{"formula": "FrLaS2", "sg": "R-3m", "xc": "r2SCAN+rVV10", "density [g/cm³]": 5.34, "energy above competing phases [meV/atom]": -118}
{"formula": "paratellurite (tellurium dioxide)", "observed": "cohesive energy = 3.57 eV per atom (heats of formation)", "xc": "diffusion Monte Carlo on cohesion (with LDA's fixed nodes)", "cohesive energy by diffusion Monte Carlo [eV per atom]": 3.55}